Calculated properties

| crystal | symmetry | system | functional | remark | result |
|---|---|---|---|---|---|
| amorphous In-Ga-Zn oxide (In:Ga:Zn = 3:2:1) | - | O atom (neighbours Ga at 1.87 Å (which has 4 O), In at 2.08 Å (5 O), Zn at 2.08 Å (5 O), In at 2.20 Å (6 O)), defect-free, quenched sample 8 | LAK ΔSCF on r2SCAN geometries | not checked against measurements; a learned potential made the glass | core-level O 1s binding-energy shift (relative to its element's mean in the defect-free film) 0.58 eV |
| quartz (SiO₂) | P3₂21, #154 | aluminum replacing silicon complexed with a copper interstitial defect, charge 0, atom: O with 1 Si at 1.61 Å, 1 Al at 1.77 Å and 1 Cu at 2.11 Å, 1.8 Å from the defect | r2SCAN ΔSCF | such values missed their lab check | core-level O 1s binding-energy shift (relative to the perfect crystal) -0.79 eV; initial-state part of the O 1s shift (relative to the perfect crystal) -0.36 eV; final-state (screening) part of the O 1s shift (relative to the perfect crystal) -0.43 eV |
| O(2×1)/Mo(110) with threefold-hollow adsorption at θ_O = 0.5 | - | O atom (in C12H27HfO3; bonded to C and Hf; one of 3 alike) of reacted Hf(OtBu)4 (split into C12H27HfO3 (on O) and C4H9O (on Mo)), surface concentration Γ = 0.55 nm⁻² | r2SCAN ΔSCF on r2SCAN+rVV10 geometries | not checked against measurements; other products may be lower | core-level O 1s binding-energy shift (relative to O bonded to C and Hf in gaseous Hf(OtBu)4, after adding the adsorbate-free surface's work function) -0.28 eV; initial-state part of the O 1s shift (relative to O bonded to C and Hf in gaseous Hf(OtBu)4, after adding the adsorbate-free surface's work function) 1.13 eV; final-state (screening) part of the O 1s shift (relative to O bonded to C and Hf in gaseous Hf(OtBu)4, after adding the adsorbate-free surface's work function) -1.41 eV |
| a-GaZnO (Ga:Zn = 1:1) | - | O atom (of a hydroxyl; neighbours Ga at 1.88 Å (which has 4 O), Ga at 1.90 Å (4 O); H at 1.003 Å; 1.0 Å from the defect) at interstitial H (charge +1; as a hydroxyl; nearest metals Ga at 2.4 Å, Ga at 2.5 Å, Zn at 2.8 Å, Zn at 2.8 Å and Ga at 3.0 Å) | r2SCAN ΔSCF | a learned potential made the glass; without the cell's charged background, about 0.2 eV higher per unit of positive charge | core-level O 1s binding-energy shift (relative to its element's mean in the defect-free film) 2.20 eV |
| amorphous Ga-Zn oxide (Ga:Zn = 5:1) | - | O atom (neighbours Ga at 1.89 Å (which has 5 O), Ga at 2.00 Å (5 O), Zn at 2.06 Å (5 O), Ga at 2.07 Å (5 O); 3.49 Å from the defect) at interstitial H (charge -1; as H on metal; nearest metals Ga at 1.6 Å, Ga at 2.7 Å, Ga at 3.2 Å, Ga at 3.2 Å and Zn at 3.4 Å) | HSE06 ΔSCF on r2SCAN geometries | not checked against measurements; a learned potential made the glass; usually not the lowest form at this charge; includes a lasting rearrangement of the glass; without the cell's charged background, about 0.2 eV higher per unit of positive charge | core-level O 1s binding-energy shift (relative to its element's mean in the defect-free film) -0.75 eV |
| Al₂O₃/Al₀.₂₅Ga₀.₇₅N(0001) interface | - | added O atom (bonded to 3 Ga at 1.91 to 1.93 Å; 1.2 Å into the Al0.25Ga0.75N from the interface at the N face (000-1) of Al0.25Ga0.75N) at an N dangling bond (backed by three Ga) with O in place of the N (charge 0; 1.2 Å into the Al0.25Ga0.75N from the interface at the N face (000-1) of Al0.25Ga0.75N) in a stack | r2SCAN ΔSCF on HSE06 geometries | atoms' shifts narrowly missed their lab check; one small model of the interface; the glass has partly ordered; includes this model's interface dipole | core-level O 1s binding-energy shift (relative to the mean line inside the amorphous Al2O3 without the defect) -0.08 eV |
| 4H-SiC(11̄00)/SiO₂ interface structure | - | O atom (bonded to 3 Si at 1.83 to 1.85 Å; 4.0 Å from the defect's centre; 1.3 Å into the 4H-SiC from the interface) at interstitial C (charge +2; 1.6 Å into the amorphous SiO2 from the interface) in a stack | r2SCAN ΔSCF on HSE06 geometries | atoms' shifts narrowly missed their lab check; one small model of the interface; includes a wider rearrangement of the stack; atoms move off their sites; includes this model's interface dipole | core-level O 1s binding-energy shift (relative to the mean line inside the amorphous SiO2 without the defect) 1.84 eV |
| baddeleyite-type HfO₂ | - | indium replacing hafnium complexed with zirconium replacing hafnium, charge -1, atom: O with 1 Zr at 2.01 Å, 1 Hf at 2.09 Å and 1 In at 2.12 Å, 2.0 Å from the defect | PBEsol ΔSCF on r2SCAN geometries | such values missed their lab check | core-level O 1s binding-energy shift (relative to the same site in the perfect crystal) -0.48 eV; core-level O 1s binding-energy shift (relative to the mean over O's sites in the perfect crystal) -0.72 eV |
| tetragonal GeO₂ | - | silicon replacing germanium complexed with silicon replacing germanium, charge 0, atom: O with 2 Si at 1.81 to 1.88 Å and 1 Ge at 1.90 Å, 1.8 Å from the defect | PBEsol ΔSCF on r2SCAN geometries | such values missed their lab check | core-level O 1s binding-energy shift (relative to the perfect crystal) 0.05 eV |
| non-crystalline Ga₂O₃ | - | O atom (neighbours Ga at 1.85 Å (which has 4 O), Ga at 1.85 Å (5 O), Ga at 2.06 Å (4 O); 2.12 Å from the defect) at an O vacancy holding two H (charge 0; as two H on metals; the missing O was bonded to 3 Ga; nearest metals Ga at 1.6 Å, Ga at 2.0 Å, Ga at 2.1 Å, Ga at 3.0 Å and Ga at 3.6 Å) | r2SCAN ΔSCF | not checked against measurements; a learned potential made the glass | core-level O 1s binding-energy shift (relative to its element's mean in the defect-free film) -0.23 eV |
| Pd(111) (clean surface) | - | O atom (bonded to Ru) of intact adsorbed RuO4, surface concentration Γ = 0.95 nm⁻² | RPBE ΔSCF on r2SCAN+rVV10 geometries | not checked against measurements; a charge-transfer final state, so the main line may lie higher | core-level O 1s binding-energy shift (relative to O bonded to Ru in gaseous RuO4, after adding the adsorbate-free surface's work function) -5.00 eV |
| amorphous InGaZnO4 of low density (4.75 g/cm³) | - | O atom (neighbours Ga at 1.80 Å (which has 4 O), Ga at 1.86 Å (4 O), Ga at 2.27 Å (4 O); 2.59 Å from the defect) at an O vacancy (charge 0; the missing O was bonded to 2 In and 1 Ga; nearest metals Ga at 1.4 Å, In at 2.0 Å, In at 2.0 Å, Ga at 3.1 Å and Zn at 3.1 Å) | LAK ΔSCF on r2SCAN geometries | not checked against measurements; a learned potential made the glass | core-level O 1s binding-energy shift (relative to its element's mean in the defect-free film) -0.15 eV |
| HfO₂ (monoclinic, (001) orientation) on SiO₂ (amorphous) | - | O atom (bonded to 1 Si at 1.61 Å and 2 Hf at 2.20 to 2.21 Å; 2.4 Å from the defect's centre; 0.1 Å into the amorphous SiO2 from the interface) at an O vacancy (charge 0; 0.7 Å into the monoclinic HfO2 from the interface) in a stack | PBEsol ΔSCF on HSE06 geometries | atoms' shifts narrowly missed their lab check; one small model of the interface; includes this model's interface dipole | core-level O 1s binding-energy shift (relative to the mean line inside the monoclinic HfO2 without the defect) 0.90 eV; initial-state part of the O 1s shift (relative to the mean line inside the monoclinic HfO2 without the defect) 0.28 eV; final-state (screening) part of the O 1s shift (relative to the mean line inside the monoclinic HfO2 without the defect) 0.62 eV |
| a-InGaO (In:Ga = 1:5) | - | O atom (neighbours Ga at 1.85 Å (which has 4 O), Ga at 1.85 Å (4 O), Ga at 1.97 Å (5 O); 2.5 Å from the defect) at an O vacancy (charge 0; the missing O was bonded to 3 Ga; nearest metals Ga at 1.5 Å, Ga at 2.0 Å, Ga at 2.1 Å, In at 3.5 Å and Ga at 3.7 Å) | LAK ΔSCF on r2SCAN geometries | not checked against measurements; a learned potential made the glass | core-level O 1s binding-energy shift (relative to its element's mean in the defect-free film) 0.37 eV |
| a-InZnO (In:Zn = 1:2) | - | O atom (of a hydroxyl; neighbours Zn at 2.09 Å (which has 5 O), In at 2.15 Å (5 O), In at 2.16 Å (5 O); H at 0.995 Å; 0.99 Å from the defect) at interstitial H (charge -1; as a hydroxyl; nearest metals Zn at 2.2 Å, Zn at 2.5 Å, Zn at 2.6 Å, In at 2.8 Å and In at 2.9 Å) | LAK ΔSCF on r2SCAN geometries | a learned potential made the glass; it may ionize in a larger cell; metals trap two of the electrons, and in HSE06 such forms are almost never as stable as charge +1; without the cell's charged background, about 0.2 eV higher per unit of positive charge | core-level O 1s binding-energy shift (relative to its element's mean in the defect-free film) 1.11 eV |
| a-InZnO (In:Zn = 5:1) | - | O atom (neighbours In at 2.07 Å (which has 5 O), In at 2.14 Å (5 O), In at 2.17 Å (6 O), In at 2.64 Å (6 O); 2.57 Å from the defect) at an O vacancy with one H 2.8 Å away (charge -1; as H on metal; the missing O was bonded to 3 In; the metals nearest to the vacant site are In at 1.5 Å, In at 1.9 Å, In at 2.3 Å, In at 2.8 Å and In at 3.4 Å) | HSE06 ΔSCF on r2SCAN geometries | not checked against measurements; a learned potential made the glass; metals trap two of the electrons, and in HSE06 such forms are almost never as stable as charge +1; without the cell's charged background, about 0.2 eV higher per unit of positive charge | core-level O 1s binding-energy shift (relative to its element's mean in the defect-free film) -0.31 eV |
| amorphous Al2O3 on amorphous In3GaZn2O8 | - | O atom (bonded to 1 Zn at 1.95 Å and 3 In at 2.17 to 2.24 Å; 2.7 Å from the defect's centre; 5.6 Å into the amorphous In3GaZn2O8 from the interface) at an O vacancy with added N (charge -1; 6.8 Å into the amorphous In3GaZn2O8 from the interface) in a stack | r2SCAN ΔSCF on HSE06 geometries | atoms' shifts narrowly missed their lab check; one small model of the interface; includes a wider rearrangement of the stack | core-level O 1s binding-energy shift (relative to the mean line inside the amorphous In3GaZn2O8 without the defect) -0.68 eV |
| amorphous indium gallium zinc oxide with an atomic ratio of In:Ga:Zn = 5:1:6 | - | O atom (neighbours Ga at 1.86 Å (which has 4 O), Zn at 2.03 Å (3 O), In at 2.15 Å (6 O), Zn at 2.45 Å (5 O); 3.5 Å from the defect) at an O vacancy with one H 3.7 Å away (charge -1; as H on metal; the missing O was bonded to 2 In and 2 Zn; the metals nearest to the vacant site are Zn at 1.8 Å, In at 2.0 Å, Zn at 2.3 Å, In at 2.7 Å and In at 3.4 Å) | r2SCAN ΔSCF | not checked against measurements; a learned potential made the glass; it may ionize in a larger cell; metals trap two of the electrons, and in HSE06 such forms are almost never as stable as charge +1; without the cell's charged background, about 0.2 eV higher per unit of positive charge | core-level O 1s binding-energy shift (relative to its element's mean in the defect-free film) -0.44 eV |
| bare Si0.5Ge0.5(100), with buckled dimers (p(2×2)) | - | O atom (bonded to Mo) of intact adsorbed MoO2Cl2, coverage 0.82 per nm² | HSE06 ΔSCF on r2SCAN+rVV10 geometries | not checked against measurements; one random arrangement of the alloy; at best metastable, as a reacted form is lower; less sure, as electrons probably drifted into a level that the hole pulls down | core-level O 1s binding-energy shift (relative to O bonded to Mo in gaseous MoO2Cl2) -2.37 eV |
| amorphous Ta₂O₅ with a surface OH density of 4.7 nm⁻² | - | O atom (bonded to C, and to Ta of the surface) of intact adsorbed acetic acid, surface concentration Γ = 0.79 nm⁻² | HSE06 ΔSCF on r2SCAN+rVV10 geometries | not checked against measurements; one small patch, and a learned potential made the glass; the surface is metastable, as it has a lower form; at best metastable, as a reacted form is lower | core-level O 1s binding-energy shift (relative to O bonded to C in gaseous AcOH) -0.77 eV |
| a-InZnO (In:Zn = 2:1) | - | O atom (neighbours In at 2.08 Å (which has 5 O), In at 2.15 Å (6 O), In at 2.19 Å (6 O), In at 2.23 Å (6 O)), pristine, quenched model 4 | r2SCAN ΔSCF | not checked against measurements; a learned potential made the glass | core-level O 1s binding-energy shift (relative to its element's mean in the defect-free film) 0.06 eV |
| amorphous In-Ga oxide (In:Ga = 1:2) | - | O atom (of a hydroxyl; neighbours Ga at 1.93 Å (which has 5 O), In at 2.41 Å (7 O); H at 0.971 Å; 0.97 Å from the defect) at interstitial H (charge +1; as a hydroxyl; nearest metals Ga at 2.3 Å, In at 2.7 Å, Ga at 3.1 Å, In at 3.3 Å and Ga at 3.3 Å) | HSE06 ΔSCF on r2SCAN geometries | a learned potential made the glass; without the cell's charged background, about 0.2 eV higher per unit of positive charge | core-level O 1s binding-energy shift (relative to its element's mean in the defect-free film) 1.73 eV |
| TiO₂(001) (anatase, hydroxylated, terminal OH at 4.7 nm⁻²) | - | O atom (in C3H9O3Ti; bonded to C and Ti, and to Ti of the surface) of the adsorbed product of the step O-H* + Ti(OMe)4 → O-Ti(OMe)3* + MeOH, surface concentration Γ = 0.78 nm⁻² | r2SCAN ΔSCF on r2SCAN+rVV10 geometries | not checked against measurements; the real surface's full reconstruction is left out; the product may have lower forms | core-level O 1s binding-energy shift (relative to O bonded to C and Ti in gaseous Ti(OMe)4) 0.31 eV; initial-state part of the O 1s shift (relative to O bonded to C and Ti in gaseous Ti(OMe)4) 1.71 eV; final-state (screening) part of the O 1s shift (relative to O bonded to C and Ti in gaseous Ti(OMe)4) -1.40 eV |
| a-Al₂O₃-coated a-InGaZnO₄ | - | O atom (bonded to 1 Zn at 1.93 Å, 2 Ga at 1.99 to 2.10 Å and 1 In at 2.14 Å; 2.4 Å from the defect's centre; 3.9 Å into the amorphous InGaZnO4 from the interface) at an O vacancy (charge 0; 3.9 Å into the amorphous InGaZnO4 from the interface) in a stack | r2SCAN ΔSCF on HSE06 geometries | atoms' shifts narrowly missed their lab check; one small model of the interface; includes a wider rearrangement of the stack | core-level O 1s binding-energy shift (relative to the mean line inside the amorphous InGaZnO4 without the defect) -0.21 eV |
| A-type La₂O₃ | - | strontium replacing lanthanum complexed with a vacancy on the oxygen sublattice, charge -1, on the O site with 6 La at 2.73 Å, atom: O with 3 La at 2.33 to 2.40 Å and 1 Sr at 2.45 Å, 2.4 Å from the defect | r2SCAN ΔSCF | such values missed their lab check | core-level O 1s binding-energy shift (relative to the same site in the perfect crystal) -0.33 eV; core-level O 1s binding-energy shift (relative to the mean over O's sites in the perfect crystal) -0.20 eV; initial-state part of the O 1s shift (relative to the same site in the perfect crystal) -0.29 eV; final-state (screening) part of the O 1s shift (relative to the same site in the perfect crystal) -0.04 eV |
| a-HfO₂-coated a-InGaZn₄O₇ | - | O atom (bonded to 1 H at 0.98 Å, 1 Zn at 1.95 Å and 1 Hf at 2.15 Å; bonded to the added H; 0.2 Å into the amorphous HfO2 from the interface) at an O vacancy with added H (charge +3; 1.0 Å into the amorphous HfO2 from the interface) in a stack | HSE06 ΔSCF | atoms' shifts narrowly missed their lab check; one small model of the interface; includes a wider rearrangement of the stack; atoms move off their sites; the passivant doesn't stay bonded at the defect | core-level O 1s binding-energy shift (relative to the mean line inside the amorphous HfO2 without the defect) 2.23 eV |
| W(001)/Hf₀.₅Zr₀.₅O₂ (orthorhombic)/W(001) + 6.0 O/nm² | - | O atom (bonded to 2 Zr at 2.13 to 2.23 Å and 2 Hf at 2.16 to 2.23 Å; 2.8 Å from the defect's centre; 4.1 Å into the orthorhombic Hf0.5Zr0.5O2 from the electrode's outer plane that the polarization points towards) at interstitial F (2.5 Å into the orthorhombic Hf0.5Zr0.5O2 from the electrode's outer plane that the polarization points towards) in a stack | LAK ΔSCF on r2SCAN geometries | atoms' shifts narrowly missed their lab check; one small model of the interface; the stack has a lower, rebuilt form; includes a wider rearrangement of the stack | core-level O 1s binding-energy shift (relative to the same atom without the defect) -0.43 eV |
| (001)Ge/HfO₂ structure | - | O atom (bonded to 3 Hf at 2.06 to 2.19 Å; 3.7 Å from the defect's centre; 1.9 Å into the amorphous HfO2 from the interface) at a Ge dangling bond (backed by three Ge) (charge 0; spin moment 1 μB; 0.4 Å into the Ge from the interface) in a stack | r2SCAN ΔSCF on HSE06 geometries | atoms' shifts narrowly missed their lab check; one small model of the interface; the mean of any spin-split line; includes a wider rearrangement of the stack | core-level O 1s binding-energy shift (relative to the mean line inside the amorphous HfO2 without the defect) -0.67 eV |
| a-InZnO (In:Zn = 1:3) | - | O atom (of a hydroxyl; neighbours Zn at 2.00 Å (which has 4 O), Zn at 2.08 Å (4 O), Zn at 2.10 Å (4 O); H at 0.972 Å; 0.97 Å from the defect) at interstitial H (charge -1; as a hydroxyl; nearest metals In at 2.5 Å, Zn at 2.5 Å, Zn at 2.6 Å, Zn at 2.6 Å and Zn at 2.7 Å) | HSE06 ΔSCF on r2SCAN geometries | a learned potential made the glass; it may ionize in a larger cell; metals trap two of the electrons, and in HSE06 such forms are almost never as stable as charge +1; includes a lasting rearrangement of the glass; without the cell's charged background, about 0.2 eV higher per unit of positive charge | core-level O 1s binding-energy shift (relative to its element's mean in the defect-free film) 1.59 eV |
| amorphous indium gallium zinc oxide with an atomic ratio of In:Ga:Zn = 2:3:1 | - | O atom (neighbours Ga at 1.81 Å (which has 4 O), In at 2.14 Å (5 O), In at 2.17 Å (4 O); 3.38 Å from the defect) at an O vacancy (charge 0; the missing O was bonded to 3 In; nearest metals In at 1.8 Å, In at 2.0 Å, In at 2.5 Å, Zn at 3.4 Å and Ga at 3.5 Å) | LAK ΔSCF on r2SCAN geometries | not checked against measurements; a learned potential made the glass | core-level O 1s binding-energy shift (relative to its element's mean in the defect-free film) -0.79 eV |
| bixbyite-phase In₂O₃(111) after hydroxylation, with 3.4 OH/nm² in bridging positions | - | O atom (in HO2; bonded to O, and to 2 In of the surface) of the adsorbed product of the step OH* + H2O2 → OOH* + H2O, surface concentration Γ = 0.56 nm⁻² | r2SCAN ΔSCF on r2SCAN+rVV10 geometries | not checked against measurements; the product may have lower forms; less sure, as electrons probably drifted into a level that the hole pulls down | core-level O 1s binding-energy shift (relative to O bonded to H and O in gaseous H2O2) -4.57 eV; final-state (screening) part of the O 1s shift (relative to O bonded to H and O in gaseous H2O2) -3.27 eV |
| amorphous Al₂O₃ with a surface OH density of 7.2 nm⁻² | - | O atom (bonded to H and P; accepting an H bond from O, donating an H bond to O) of intact adsorbed BuPO3H2, surface concentration Γ = 0.45 nm⁻² | HSE06 ΔSCF on r2SCAN+rVV10 geometries | not checked against measurements; one small patch, and a learned potential made the glass; the surface is metastable, as it has a lower form | core-level O 1s binding-energy shift (relative to O bonded to H and P in gaseous BuPO3H2) -1.04 eV |